Simulation summary

r²SCAN+D3(BJ)-ATM predicts that a (001)-oriented surface of BaIrGe in P213, no. 198 (10.1 Å slab) has an average DOS within approximately ±0.2 eV of the Fermi level of 0.413 states/eV per atom.
LDA predicts that a (10-10)-oriented surface of Zr3Pt2AuAl3 in P-62m, no. 189 (17.7 Å slab) has an average DOS within approximately ±0.2 eV of the Fermi level of 0.600 states/eV per atom.
WC predicts that BaFe2Se4 in I4/m, no. 87 (remark: not the ground state; doubtful) has an average DOS within approximately ±0.2 eV of the Fermi level of 0.845 states/eV per atom.
HSE06 gives Pd6SnSb2 in P-62m, no. 189 an average DOS within approximately ±0.2 eV of the Fermi level of 0.295 states/eV per atom.